[hybrid DFT (HSE06)] cesium sodium cadmium antimonide CsNaCd2Sb2 (P-3m1, trigonal): DOS near EF (about ±0.4 eV) = 0.042 states/eV per atom
[hybrid DFT (HSE06)] cadmium mercury zinc selenide CdHgZn6Se8 (P-42m, tetragonal), neutral Se_i, 32-atom cell, from the pure elements (remark: doubtful: it includes the strain energy of another functional's geometry): formation energy = 2.14 eV
[SevenNet-l3i5+D3(BJ) (machine-learned potential)] MgB2F8 (C2/m, monoclinic), sheet, 2 layers: cleavage energy = 0.16 J/m2
[DFT (PBEsol)] VCo3Ni4 (I4/mmm), (100) surface, 8.6 Å film (remark: doubtful): DOS near EF (about ±0.2 eV) = 1.247 states/eV per atom, degree of spin polarisation around EF = -51.34 %, maximum local spin moment = 1.874 μB
[r²SCAN+rVV10] magnesium gallium telluride MgGa2Te4 (R-3m, rhombohedral) (remark: doubtful: the gap is so narrow that the bands may be inverted): average electron effective mass = 0.10 m_0
[DFT (r2SCAN)] tungsten silicide WSi (P4/nmm, tetragonal), Ge_Si, 1 in 16: DOS near EF (about ±0.4 eV) = 0.263 states/eV per atom
[rev-vdW-DF2] PdNb2S3Se3 (Cm), sheet, 1 layer: DOS near EF (about ±0.2 eV) = 0.196 states/eV per atom
[DFT (PBEsol)] nickel zinc oxide Ni4ZnO5 (C2/m, monoclinic) (remark: not the ground state; doubtful: the cells may be in different spin or electronic states, so their differences needn't come from the stated change): DOS near EF (about ±0.2 eV) = 0.552 states/eV per atom
[r²SCAN+D4] indium gallium aluminum nitride In6GaAlN8 (Pm, monoclinic), neutral V_N (site 7 of 8), 32-atom cell, from the pure elements (remark: doubtful: it includes the strain energy of another functional's geometry): formation energy = 3.35 eV
[HLE17] MgGaAlSe2S2 (C2): direction-averaged hole mass mh (harmonic mean) = 1.499 m_0
[hybrid DFT (HSE06)] barium copper phosphide Ba2Cu6P3 (P-62m, hexagonal): DOS near EF (about ±0.4 eV) = 0.132 states/eV per atom
[DFT (PBEsol)] Pd3AuCu2Sn8 intermetallic (Pm, monoclinic): cell volume per atom = 20.9 Å^3/atom